[r2SCAN+rVV10 and r2SCAN] monoclinic divanadium pentoxide (V₂O₅) in P2₁/c: electron polaron mass = 1.6 m_e
[r2SCAN] monoclinic V₂Se₉ in C2/c: Neel temperature = 33 K, magnon bandwidth = 113 meV, slowest magnon speed = 14 km/s